Relaxed structures from a DFT study of these cases:
- a Ge dangling bond (backed by three O) with P in place of the Ge near the interface of GeO2 on Ge(001)
- a Ge dangling bond (backed by three O) near the interface of GeO2 on Ge(001)

They can include metastable forms and reference structures, such as a clean host or a free molecule. Learned potentials proposed many of the starting structures, and made any amorphous part.

A periodic cell (Ge123H5O63P), relaxed in r2SCAN:
192
Lattice="11.3532 0 0 0 11.3532 0 0.4811 -0.3806 28.5721" pbc="T T T"
O 5.003 4.83 0.086
H 4.336 9.316 0.06
O 5.747 0.577 0.565
O 3.149 2.832 0.803
O 8.563 8.226 0.762
H 11.133 5.418 1.004
Ge 7.176 1.369 1.296
Ge 2.011 7.472 1.268
Ge 9.738 9.487 1.268
Ge 1.971 1.649 1.44
Ge 4.265 4.039 1.491
Ge 10.167 4.354 1.522
Ge 3.855 9.189 1.488
Ge 7.44 7.11 1.641
Ge 0.175 8.424 2.637
Ge 8.581 11.195 2.626
Ge 0.172 2.751 2.745
Ge 2.924 5.649 2.72
Ge 3.051 11.192 2.719
Ge 5.897 2.8 2.819
Ge 5.727 8.357 2.847
Ge 8.735 5.601 3.016
Ge 10.058 1.262 4.074
Ge 1.509 9.889 4.145
Ge 4.487 1.268 4.163
Ge 1.545 4.204 4.178
Ge 7.182 9.861 4.162
Ge 7.25 4.174 4.305
Ge 4.381 6.91 4.262
Ge 10.208 7.059 4.252
Ge 3.013 2.736 5.531
Ge 8.699 2.692 5.591
Ge 2.95 8.426 5.572
Ge 8.671 8.463 5.565
Ge 0.099 11.263 5.587
Ge 5.801 5.55 5.702
Ge 0.195 5.592 5.671
Ge 5.853 11.259 5.655
Ge 1.56 1.341 6.965
Ge 10.095 4.144 7.021
Ge 7.262 7.031 7.005
Ge 4.394 9.826 7.01
Ge 10.06 9.85 7.045
Ge 7.283 1.313 7.057
Ge 4.39 4.108 7.067
Ge 1.6 7.008 7.07
Ge 2.971 -0.087 8.392
Ge 0.173 2.741 8.437
Ge 8.662 5.586 8.406
Ge 5.833 8.423 8.439
Ge 11.492 8.414 8.448
Ge 8.673 -0.095 8.496
Ge 5.843 2.716 8.463
Ge 3.003 5.57 8.484
Ge 4.388 1.301 9.848
Ge 7.259 4.181 9.841
Ge 1.584 9.84 9.832
Ge 10.122 1.327 9.884
Ge 1.57 4.146 9.895
Ge 4.444 6.994 9.883
Ge 10.066 6.982 9.861
Ge 7.232 9.835 9.896
Ge 0.194 -0.12 11.276
Ge 5.769 -0.111 11.289
Ge 3.011 2.722 11.303
Ge 8.697 2.794 11.251
Ge 5.846 5.556 11.298
Ge 11.485 5.572 11.286
Ge 3.013 8.443 11.264
Ge 8.657 8.399 11.299
Ge 7.199 1.397 12.583
Ge 1.58 7.015 12.643
Ge 1.622 1.26 12.723
Ge 4.417 4.157 12.737
Ge 7.233 6.976 12.73
Ge 10.126 9.817 12.684
Ge 10.097 4.163 12.752
Ge 4.378 9.838 12.778
Ge 8.628 -0.03 13.897
Ge 5.844 2.726 14.15
Ge 11.565 2.684 14.091
Ge 2.957 5.605 14.086
Ge 11.579 8.397 14.134
Ge 8.675 5.609 14.169
Ge 5.781 8.371 14.155
Ge 2.986 -0.111 14.285
Ge 7.318 9.863 15.322
Ge 10.065 1.246 15.391
Ge 1.624 4.117 15.498
Ge 7.252 4.17 15.57
Ge 4.266 7.019 15.619
Ge 10.181 6.972 15.573
Ge 4.516 1.269 15.666
Ge 1.549 9.784 15.744
Ge 9.165 8.947 16.592
Ge 8.945 2.891 16.786
Ge 10.884 10.771 16.768
Ge 6.03 -0.221 16.906
Ge 3.325 3.037 16.937
Ge 11.354 5.268 16.898
Ge 5.628 5.455 16.887
O 10.087 4.111 17.33
Ge 2.955 8.402 17.285
O 4.482 4.255 17.546
H 6.916 0.626 17.817
H 0.597 5.624 18.24
O 6.378 6.441 18.168
O 8.404 8.815 18.202
O 8.48 2.16 18.337
O 10.797 0.144 18.405
O 2.496 2.472 18.401
Ge 4.717 9.715 18.393
O 2.1 7.433 18.581
O 3.967 11.068 19.26
O 10.687 7.478 19.35
O 6.763 3.908 19.564
O 5.526 8.74 19.648
Ge 6.353 7.202 19.748
Ge 9.196 8.364 19.691
O 1.105 9.728 19.733
Ge 8.27 3.022 19.833
Ge 0.969 7.986 19.812
Ge 11.058 10.761 19.962
Ge 2.604 2.922 20.087
O 9.655 4.002 20.223
O 3.858 4.108 20.316
O 1.124 3.71 20.535
O 7.961 7.412 20.454
O 9.701 9.805 20.559
Ge 5.517 4.389 20.72
Ge 3.998 0.215 20.921
O 5.608 6.121 20.918
O 11.436 0.676 21.061
O 2.838 1.502 21.071
O 8.065 1.896 21.15
O 5.618 0.739 21.312
Ge 10.96 3.852 21.376
O 1.284 7.533 21.469
O 3.579 10.212 21.922
Ge 6.606 1.923 22.119
O 5.923 3.537 22.197
O 10.931 5.38 22.178
O 5.766 8.375 22.565
Ge 11.214 1.061 22.747
O 10.641 2.703 22.653
Ge 0.486 6.707 22.803
Ge 4.541 9.494 23.183
O 10.092 -0.092 23.428
O 3.419 2.823 23.593
O 10.53 7.561 23.645
O 1.305 0.978 23.721
O 7.069 1.555 23.742
O 7.785 6.419 23.722
Ge 6.2 7.176 23.794
O 1.797 6.271 23.882
H 3.956 3.524 23.982
O 4.755 6.154 24.023
O 3.344 8.657 24.145
O 5.223 10.816 24.097
Ge 2.122 2.248 24.606
Ge 9.309 6.735 24.63
Ge 3.261 6.965 24.571
Ge 6.723 0.125 24.663
O 8.159 10.444 24.672
O 1.035 3.579 24.893
P 9.609 -0.175 24.991
O 10.07 5.241 25.124
O 6.164 8.292 25.16
O 10.406 9.862 25.479
O 2.833 1.556 26.047
Ge 11.268 4.314 25.999
O 8.815 7.639 26.066
O 6.472 0.668 26.301
O 3.119 6.752 26.303
O 1.637 10.274 26.387
Ge 7.166 8.021 26.552
O 10.432 3.008 26.817
O 0.464 7.783 26.787
Ge 11.488 9.494 26.812
Ge 2.662 0.155 27.058
O 0.87 5.159 27.212
O 6.427 6.603 27.249
Ge 1.727 6.694 27.397
O 4.202 10.729 27.373
O 6.938 9.454 27.531
Ge 5.939 10.922 27.538
O 8.126 4.342 27.635
Ge 9.357 3.208 28.197
Ge 6.955 5.402 28.418
O 10.763 9.915 28.35
O 1.807 0.589 28.519
O 8.59 1.645 28.511

A periodic cell (Ge123H5O63P, charge +1, net moment 1 μB), relaxed in r2SCAN:
192
Lattice="11.3532 0 0 0 11.3532 0 0.4811 -0.3806 28.5721" pbc="T T T"
O 5.002 4.813 0.069
H 4.318 9.329 0.055
O 5.751 0.565 0.56
O 8.568 8.219 0.749
O 3.15 2.81 0.789
H 11.14 5.398 0.988
Ge 7.185 1.361 1.299
Ge 2.016 7.462 1.284
Ge 9.729 9.475 1.294
Ge 1.982 1.636 1.463
Ge 4.265 4.023 1.479
Ge 10.177 4.34 1.522
Ge 3.858 9.188 1.491
Ge 7.443 7.103 1.635
Ge 0.176 8.414 2.647
Ge 8.578 11.189 2.64
Ge 2.93 5.629 2.721
Ge 3.057 11.182 2.739
Ge 0.174 2.738 2.752
Ge 5.898 2.793 2.815
Ge 5.73 8.348 2.844
Ge 8.737 5.59 3.008
Ge 10.061 1.254 4.082
Ge 4.497 1.262 4.172
Ge 1.548 4.193 4.184
Ge 7.18 9.849 4.169
Ge 1.512 9.879 4.155
Ge 7.253 4.166 4.302
Ge 4.384 6.901 4.26
Ge 10.207 7.045 4.254
Ge 3.019 2.728 5.536
Ge 8.701 2.687 5.592
Ge 2.955 8.415 5.575
Ge 8.673 8.453 5.569
Ge 0.101 11.254 5.594
Ge 5.805 5.542 5.701
Ge 0.197 5.583 5.674
Ge 5.857 11.252 5.663
Ge 1.564 1.334 6.968
Ge 10.097 4.137 7.023
Ge 7.263 7.022 7.007
Ge 4.395 9.818 7.013
Ge 10.061 9.841 7.048
Ge 7.288 1.308 7.061
Ge 4.393 4.103 7.068
Ge 1.602 7 7.072
Ge 2.974 -0.093 8.395
Ge 0.176 2.735 8.438
Ge 8.665 5.579 8.408
Ge 0.143 8.408 8.45
Ge 5.836 8.417 8.441
Ge 8.677 -0.1 8.499
Ge 5.846 2.711 8.464
Ge 3.006 5.564 8.485
Ge 4.391 1.296 9.848
Ge 7.262 4.176 9.842
Ge 1.586 9.835 9.834
Ge 10.126 1.322 9.886
Ge 1.573 4.141 9.896
Ge 4.446 6.989 9.884
Ge 10.069 6.977 9.862
Ge 7.234 9.831 9.897
Ge 0.197 -0.124 11.277
Ge 5.773 -0.115 11.289
Ge 3.015 2.718 11.303
Ge 8.701 2.79 11.251
Ge 5.848 5.552 11.297
Ge 11.489 5.568 11.286
Ge 3.017 8.44 11.264
Ge 8.661 8.396 11.298
Ge 7.203 1.394 12.581
Ge 1.583 7.013 12.643
Ge 1.627 1.256 12.72
Ge 4.421 4.154 12.737
Ge 7.236 6.974 12.727
Ge 10.128 9.814 12.684
Ge 10.1 4.161 12.75
Ge 4.381 9.836 12.778
Ge 8.629 -0.033 13.896
Ge 5.85 2.725 14.148
Ge 11.571 2.683 14.086
Ge 2.963 5.604 14.085
Ge 11.58 8.393 14.133
Ge 8.677 5.609 14.165
Ge 5.787 8.371 14.154
Ge 2.991 -0.113 14.284
Ge 7.32 9.863 15.325
Ge 10.07 1.248 15.384
Ge 1.627 4.119 15.493
Ge 7.255 4.173 15.568
Ge 4.275 7.017 15.618
Ge 10.18 6.969 15.572
Ge 4.521 1.27 15.663
Ge 1.552 9.782 15.74
Ge 9.169 8.947 16.592
Ge 8.954 2.897 16.775
Ge 10.887 10.773 16.757
Ge 6.032 -0.218 16.907
Ge 3.333 3.043 16.927
Ge 11.357 5.267 16.892
Ge 5.632 5.455 16.892
O 10.103 4.1 17.345
Ge 2.959 8.397 17.277
O 4.482 4.26 17.557
H 6.915 0.623 17.827
H 0.605 5.629 18.231
O 6.392 6.423 18.189
O 8.419 8.827 18.214
O 8.483 2.162 18.33
O 10.792 0.146 18.405
O 2.51 2.475 18.401
Ge 4.714 9.716 18.387
O 2.116 7.416 18.582
O 3.963 11.071 19.263
O 10.691 7.463 19.37
O 6.723 3.878 19.562
Ge 9.203 8.36 19.697
O 5.514 8.74 19.654
O 1.118 9.714 19.708
Ge 8.249 3.024 19.812
Ge 6.356 7.211 19.751
Ge 0.98 7.972 19.799
Ge 11.071 10.738 19.937
Ge 2.603 2.947 20.073
O 9.606 4.037 20.231
O 3.829 4.154 20.347
O 1.101 3.708 20.516
O 7.958 7.433 20.473
O 9.728 9.794 20.582
Ge 5.502 4.404 20.722
Ge 3.977 0.222 20.916
O 5.633 6.128 20.944
O 11.486 0.631 21.063
O 2.849 1.538 21.079
O 8.055 1.892 21.135
Ge 10.94 3.897 21.34
O 5.601 0.69 21.375
O 1.288 7.551 21.472
O 3.519 10.238 21.936
Ge 6.593 1.922 22.09
O 5.899 3.525 22.194
O 10.91 5.403 22.177
O 10.649 2.721 22.617
O 5.736 8.403 22.567
Ge 11.308 1.128 22.698
Ge 0.481 6.725 22.794
Ge 4.481 9.49 23.171
O 10.093 0.01 23.428
O 3.432 2.825 23.613
O 7.091 1.526 23.715
O 7.764 6.424 23.696
O 10.523 7.578 23.651
O 1.308 0.985 23.766
Ge 6.178 7.183 23.777
O 1.774 6.261 23.881
H 3.937 3.574 23.953
O 4.738 6.158 24.007
O 5.153 10.805 24.13
O 3.306 8.648 24.151
Ge 2.138 2.277 24.637
Ge 9.29 6.722 24.603
Ge 3.24 6.951 24.57
O 8.123 10.45 24.641
Ge 6.623 0.16 24.653
P 9.566 11.007 24.837
O 1.013 3.58 24.882
O 10.034 5.224 25.101
O 6.168 8.295 25.148
O 10.421 9.952 25.535
Ge 11.236 4.31 25.988
O 8.821 7.689 26.009
O 2.841 1.591 26.079
O 6.532 0.64 26.309
O 3.111 6.716 26.298
O 1.62 10.342 26.349
Ge 7.165 7.995 26.543
O 10.406 2.98 26.781
O 0.499 7.803 26.762
Ge 11.559 9.499 26.89
Ge 2.689 0.174 27.071
O 0.82 5.169 27.197
O 6.452 6.561 27.209
O 4.226 10.718 27.298
Ge 1.733 6.671 27.413
O 6.962 9.439 27.512
Ge 5.954 10.893 27.548
O 8.131 4.318 27.635
Ge 9.363 3.187 28.202
Ge 6.959 5.38 28.418
O 10.748 9.926 28.357
O 1.833 0.537 28.541
O 8.598 1.617 28.495

A periodic cell (Ge123H5O63P, charge +2), relaxed in r2SCAN:
192
Lattice="11.3532 0 0 0 11.3532 0 0.4811 -0.3806 28.5721" pbc="T T T"
H 4.352 9.289 0.035
O 5.009 4.816 0.071
O 5.755 0.553 0.562
O 3.151 2.823 0.804
O 8.567 8.22 0.759
H 11.144 5.412 0.991
Ge 2.006 7.455 1.229
Ge 9.742 9.481 1.24
Ge 7.178 1.362 1.263
Ge 1.966 1.639 1.413
Ge 4.271 4.032 1.469
Ge 10.165 4.347 1.479
Ge 3.856 9.169 1.456
Ge 7.44 7.093 1.607
Ge 0.183 8.409 2.623
Ge 8.589 11.194 2.616
Ge 0.164 2.749 2.724
Ge 2.921 5.652 2.708
Ge 3.057 11.175 2.695
Ge 5.903 2.786 2.81
Ge 5.73 8.349 2.827
Ge 8.739 5.586 2.99
Ge 4.487 1.256 4.133
Ge 10.063 1.258 4.053
Ge 1.545 4.196 4.148
Ge 1.512 9.881 4.119
Ge 7.183 9.856 4.129
Ge 4.389 6.904 4.24
Ge 10.206 7.047 4.22
Ge 7.254 4.168 4.283
Ge 3.014 2.73 5.522
Ge 8.705 2.686 5.587
Ge 2.952 8.421 5.564
Ge 8.671 8.454 5.555
Ge 5.854 11.249 5.646
Ge 0.105 11.255 5.576
Ge 5.804 5.544 5.694
Ge 0.199 5.59 5.661
Ge 1.562 1.333 6.947
Ge 7.282 1.306 7.037
Ge 4.392 4.103 7.048
Ge 10.103 4.141 7.001
Ge 7.264 7.023 6.988
Ge 4.396 9.818 6.992
Ge 10.061 9.846 7.021
Ge 1.603 7.004 7.053
Ge 2.973 -0.091 8.395
Ge 0.177 2.733 8.439
Ge 8.669 5.582 8.408
Ge 5.835 8.416 8.44
Ge 11.493 8.414 8.449
Ge 8.675 -0.103 8.497
Ge 5.842 2.712 8.465
Ge 3.005 5.563 8.485
Ge 4.389 1.297 9.841
Ge 7.26 4.178 9.83
Ge 1.585 9.838 9.823
Ge 10.121 1.322 9.874
Ge 1.572 4.141 9.886
Ge 4.443 6.992 9.874
Ge 10.071 6.982 9.852
Ge 7.233 9.829 9.886
Ge 0.193 -0.122 11.29
Ge 5.772 -0.114 11.3
Ge 3.009 2.716 11.318
Ge 8.695 2.789 11.262
Ge 5.849 5.556 11.307
Ge 11.491 5.571 11.297
Ge 3.013 8.441 11.277
Ge 8.66 8.396 11.312
Ge 7.204 1.387 12.585
Ge 1.584 7.013 12.647
Ge 1.624 1.251 12.728
Ge 4.422 4.152 12.734
Ge 10.098 4.162 12.748
Ge 7.233 6.979 12.732
Ge 10.135 9.805 12.687
Ge 4.377 9.84 12.778
Ge 8.631 -0.04 13.92
Ge 11.566 2.688 14.114
Ge 2.965 5.601 14.108
Ge 5.847 2.72 14.168
Ge 8.679 5.608 14.189
Ge 5.78 8.37 14.176
Ge 11.586 8.389 14.157
Ge 2.986 -0.114 14.309
Ge 7.308 9.864 15.338
Ge 10.067 1.246 15.396
Ge 1.62 4.126 15.508
Ge 7.248 4.174 15.571
Ge 4.26 7.03 15.628
Ge 10.177 6.975 15.587
Ge 4.519 1.268 15.676
Ge 1.55 9.784 15.756
Ge 9.156 8.95 16.62
Ge 8.935 2.885 16.808
Ge 10.88 10.78 16.794
Ge 6.027 -0.219 16.933
Ge 11.353 5.272 16.935
Ge 5.631 5.465 16.915
Ge 3.318 3.039 16.963
O 10.089 4.103 17.312
Ge 2.954 8.406 17.319
O 4.479 4.262 17.54
H 6.923 0.637 17.825
O 6.365 6.465 18.179
O 8.399 8.808 18.22
O 8.463 2.161 18.348
H 0.586 5.602 18.285
O 10.793 0.151 18.419
O 2.489 2.474 18.413
Ge 4.717 9.723 18.429
O 2.083 7.424 18.575
O 10.683 7.476 19.343
O 3.967 11.084 19.267
O 6.772 3.928 19.573
Ge 9.197 8.357 19.712
O 5.533 8.748 19.668
O 1.099 9.724 19.707
Ge 6.351 7.205 19.777
Ge 0.961 7.984 19.822
Ge 8.268 3.028 19.853
Ge 11.06 10.76 19.979
Ge 2.601 2.925 20.107
O 9.674 3.989 20.203
O 3.871 4.098 20.298
O 1.129 3.731 20.535
O 7.962 7.403 20.47
O 9.705 9.8 20.569
Ge 5.52 4.389 20.735
Ge 3.994 0.225 20.937
O 5.594 6.123 20.93
O 11.436 0.677 21.069
O 2.82 1.499 21.078
O 8.064 1.901 21.163
O 5.613 0.758 21.307
Ge 10.963 3.858 21.379
O 1.282 7.543 21.474
O 3.578 10.208 21.915
Ge 6.604 1.927 22.133
O 5.927 3.544 22.21
O 10.919 5.395 22.161
O 5.761 8.371 22.554
O 10.649 2.711 22.657
Ge 11.21 1.064 22.757
Ge 0.479 6.709 22.805
Ge 4.538 9.489 23.178
O 10.077 -0.08 23.431
O 3.438 2.799 23.582
O 10.524 7.564 23.645
O 1.302 0.969 23.727
O 7.779 6.412 23.713
O 7.067 1.555 23.753
Ge 6.195 7.169 23.78
O 1.786 6.268 23.885
H 3.974 3.503 23.967
O 4.751 6.147 24.012
O 3.34 8.652 24.139
O 5.216 10.814 24.091
Ge 2.136 2.238 24.595
Ge 9.303 6.728 24.619
Ge 3.26 6.959 24.556
Ge 6.716 0.119 24.66
O 8.152 10.438 24.675
O 1.062 3.582 24.879
P 9.598 -0.176 24.992
O 10.072 5.234 25.107
O 6.156 8.289 25.145
O 10.401 9.856 25.468
O 2.839 1.546 26.042
Ge 11.274 4.305 25.967
O 8.809 7.621 26.065
O 6.461 0.659 26.301
O 3.115 6.749 26.294
O 1.645 10.247 26.384
Ge 7.16 8.016 26.532
O 10.44 2.991 26.783
O 11.794 7.773 26.798
Ge 11.484 9.488 26.792
Ge 2.66 0.142 27.039
O 0.858 5.144 27.203
O 6.41 6.601 27.234
Ge 1.713 6.678 27.361
O 4.193 10.722 27.404
O 6.928 9.437 27.531
Ge 5.934 10.906 27.527
O 8.124 4.33 27.601
Ge 9.359 3.196 28.149
O 10.767 9.916 28.338
Ge 6.956 5.392 28.376
O 1.799 0.583 28.502
O 8.593 1.637 28.489

A periodic cell (Ge123H5O63P, charge +1, net moment 1 μB), relaxed in HSE06:
192
Lattice="11.3532 0 0 0 11.3532 0 0.4811 -0.3806 28.5721" pbc="T T T"
O 4.998 4.836 0.104
H 4.29 9.356 0.069
O 5.771 0.547 0.556
O 3.144 2.819 0.825
O 8.569 8.234 0.781
H 11.152 5.407 1.003
Ge 7.18 1.354 1.314
Ge 2.012 7.461 1.297
Ge 9.73 9.484 1.317
Ge 1.979 1.643 1.481
Ge 4.26 4.03 1.498
Ge 10.181 4.351 1.533
Ge 3.849 9.194 1.51
Ge 7.444 7.111 1.643
Ge 2.924 5.635 2.736
Ge 0.173 8.415 2.659
Ge 8.575 11.194 2.661
Ge 0.169 2.743 2.763
Ge 5.891 2.789 2.823
Ge 3.047 11.186 2.759
Ge 5.727 8.351 2.853
Ge 8.733 5.595 3.017
Ge 10.059 1.258 4.093
Ge 4.49 1.264 4.184
Ge 1.542 4.197 4.194
Ge 1.504 9.879 4.167
Ge 7.174 9.851 4.179
Ge 7.248 4.166 4.307
Ge 4.38 6.906 4.268
Ge 10.202 7.048 4.264
Ge 3.014 2.732 5.542
Ge 8.697 2.69 5.598
Ge 2.95 8.419 5.581
Ge 8.668 8.456 5.574
Ge 0.095 11.256 5.603
Ge 5.801 5.543 5.704
Ge 0.193 5.587 5.682
Ge 5.853 11.254 5.672
Ge 1.56 1.337 6.971
Ge 10.092 4.14 7.027
Ge 7.259 7.023 7.009
Ge 4.39 9.82 7.018
Ge 7.285 1.311 7.065
Ge 4.389 4.106 7.072
Ge 1.599 7.003 7.077
Ge 10.055 9.844 7.054
Ge 2.969 -0.09 8.397
Ge 0.172 2.737 8.439
Ge 8.661 5.583 8.409
Ge 5.832 8.418 8.44
Ge 8.672 -0.098 8.502
Ge 5.842 2.714 8.466
Ge 3.002 5.566 8.486
Ge 11.491 8.41 8.451
Ge 4.387 1.299 9.848
Ge 7.257 4.179 9.841
Ge 1.581 9.837 9.832
Ge 10.122 1.325 9.885
Ge 1.569 4.142 9.895
Ge 4.443 6.991 9.881
Ge 10.065 6.98 9.862
Ge 7.229 9.831 9.896
Ge 8.699 2.793 11.246
Ge 0.192 -0.123 11.274
Ge 5.769 -0.114 11.285
Ge 3.01 2.72 11.3
Ge 5.843 5.554 11.293
Ge 11.486 5.57 11.282
Ge 3.014 8.443 11.258
Ge 8.657 8.399 11.297
Ge 7.201 1.395 12.572
Ge 1.582 7.015 12.634
Ge 1.623 1.256 12.715
Ge 4.416 4.156 12.731
Ge 10.098 4.162 12.744
Ge 7.23 6.977 12.719
Ge 10.124 9.817 12.682
Ge 4.376 9.837 12.772
Ge 8.626 -0.028 13.892
Ge 5.846 2.723 14.133
Ge 11.569 2.684 14.078
Ge 2.959 5.608 14.079
Ge 5.782 8.373 14.145
Ge 11.581 8.397 14.121
Ge 8.672 5.611 14.152
Ge 2.985 -0.114 14.274
Ge 7.313 9.867 15.316
Ge 10.065 1.256 15.378
Ge 1.621 4.12 15.484
Ge 7.25 4.172 15.548
Ge 10.177 6.974 15.549
Ge 4.515 1.27 15.645
Ge 4.273 7.022 15.608
Ge 1.547 9.783 15.729
Ge 9.172 8.953 16.569
Ge 10.886 10.78 16.747
Ge 8.946 2.905 16.765
Ge 6.022 -0.215 16.898
Ge 3.331 3.04 16.908
Ge 11.346 5.272 16.873
Ge 5.63 5.452 16.87
O 10.085 4.118 17.316
Ge 2.955 8.398 17.264
O 4.485 4.252 17.517
H 6.909 0.63 17.811
H 0.598 5.641 18.207
O 6.397 6.397 18.171
O 8.437 8.81 18.189
O 8.474 2.175 18.317
O 10.812 0.129 18.402
O 2.536 2.46 18.386
Ge 4.708 9.715 18.379
O 2.109 7.411 18.555
O 3.975 11.051 19.286
O 10.69 7.452 19.358
O 6.731 3.877 19.57
O 5.523 8.717 19.607
Ge 6.361 7.196 19.721
Ge 9.206 8.348 19.673
O 1.112 9.684 19.69
Ge 8.25 3.022 19.805
Ge 0.978 7.949 19.778
Ge 11.082 10.717 19.928
Ge 2.614 2.936 20.052
O 9.614 4.014 20.229
O 3.839 4.139 20.322
O 7.958 7.425 20.438
O 1.1 3.671 20.48
O 9.731 9.78 20.549
Ge 5.501 4.402 20.71
Ge 3.991 0.218 20.927
O 5.631 6.123 20.91
O 11.531 0.563 21.084
O 2.878 1.544 21.068
O 8.046 1.895 21.124
Ge 10.954 3.872 21.321
O 5.605 0.698 21.389
O 1.27 7.525 21.448
O 3.542 10.25 21.964
Ge 6.598 1.93 22.089
O 5.9 3.526 22.177
O 10.951 5.36 22.179
O 10.67 2.682 22.579
O 5.726 8.386 22.573
Ge 11.345 1.105 22.697
Ge 0.48 6.71 22.779
Ge 4.499 9.488 23.189
O 10.151 -0.008 23.457
O 10.509 7.539 23.629
O 7.089 1.544 23.714
O 3.439 2.868 23.66
O 7.752 6.407 23.692
O 1.341 1.01 23.765
Ge 6.169 7.163 23.77
O 1.778 6.285 23.868
H 3.936 3.618 24.001
O 4.726 6.154 24.01
O 5.2 10.788 24.134
O 3.329 8.647 24.169
Ge 9.276 6.703 24.59
Ge 3.237 6.952 24.574
O 8.147 10.487 24.641
Ge 6.644 0.181 24.658
Ge 2.143 2.297 24.658
O 0.998 3.573 24.91
P 9.59 11.014 24.851
O 10.023 5.221 25.116
O 6.165 8.266 25.138
O 10.411 9.96 25.581
Ge 11.223 4.312 26.003
O 8.803 7.676 25.983
O 2.829 1.606 26.098
O 6.541 0.638 26.314
O 3.091 6.706 26.295
O 1.611 10.37 26.371
Ge 7.157 7.985 26.53
O 10.395 2.993 26.804
O 0.522 7.83 26.809
Ge 11.566 9.518 26.919
Ge 2.692 0.19 27.085
O 0.799 5.188 27.2
O 6.463 6.559 27.217
O 4.231 10.743 27.299
Ge 1.732 6.669 27.425
O 6.938 9.429 27.486
Ge 5.957 10.894 27.546
O 8.115 4.303 27.676
Ge 9.359 3.188 28.224
Ge 6.954 5.385 28.43
O 10.768 9.931 28.39
O 8.614 1.621 28.539
O 1.85 0.545 28.558
